Calculated properties

crystal, symmetry, system, functional, remark, highest-frequency Γ mode without LO–TO splitting [cm^-1]
rhombohedral Sc₃Sb₂, "R3̄m, no. 166", fixed Sc₃Bi₂ cell, DFT (PBEsol), without LO-TO splitting, 269